DFT results

formula  space group  system  functional  E$_{ads}$(C) from r2SCAN [eV]  E$_{ads}$(O) from r2SCAN [eV]  r2SCAN-calculated ΔΔE_ads(C − O) [eV]
orthorhombic B1 Ni3  #62  (010) facet  r²SCAN  1.83  -0.63  2.46